Calculated properties

## Al5InSb5As (Pm)
DFT-LDA results
energy of mixing from InAl5Sb6 and InAl5As6 in the Pm structure: 10.13 meV/atom